1. interstitial H near the interface of pseudomorphic Al0.25Ga0.75As on GaAs(001), 5.6 Å into the Al0.25Ga0.75As from interface 1, bonded to 1 As + 1 Ga at charge +1, bonded to 1 Al at charge -1: TASK (remark: one site in one model; a metastable level in HSE06; the same calculation in HSE06 missed its lab check) transition level above valence band of GaAs (+1/0) 1.15 eV, transition level above valence band of GaAs (0/-1) 0.11 eV